Calculated properties

DFT-PBEsol predicts that NbVN2 in P-6m2 has a density of states within about 0.4 eV of the Fermi level of 0.176 states/eV per atom and an energy relative to the Pmm2 order of 0.983 meV/atom.

DFT (LDA) gives Ni4TiPbO8 in F-43m (on the lattice of Ni4TiGeO8) a net magnetic moment of 0.5 μB per atom.

PBEsol+D3(BJ) predicts that In2GaTe2Se in Immm (at 3 GPa) has a density of states within about 0.2 eV of the Fermi level of 0.344 states/eV per atom.

DFT-PBEsol gives KBiTi2O6 in Amm2 a hole mass (harmonic mean over directions) of 1.536 m_e.

CHGNet 0.3.0 (machine-learned potential) predicts that WMoO6 in Amm2 (+2% biaxial strain in the (001) plane) (remark: without LO-TO splitting) has a highest zone-center phonon frequency of 852 cm⁻¹.

DFT-PBEsol gives YIn4N5 in I4/mmm a density of states within about 0.2 eV of the Fermi level of 0.119 states/eV per atom, a shear modulus (Hill average) of 104.2 GPa, a Young's modulus (Hill average) of 260.1 GPa, an elastic constant C11 of 310.0 GPa, an elastic constant C12 of 76.05 GPa and an elastic constant C13 of 121.2 GPa.

DFT-PBE predicts that Mg3CuO4 in P2/m has a density of 4.324 g/cm³, a mean distance to the nearest neighbour of 2.105 Å, a lattice constant a of 5.192 Å, a lattice constant b of 3.020 Å, a lattice constant c of 9.990 Å and a β of the conventional cell of 100.6 °.

DFT-PBE gives As2GaAlN4 in P3m1 a formation energy of 0.1 eV per atom.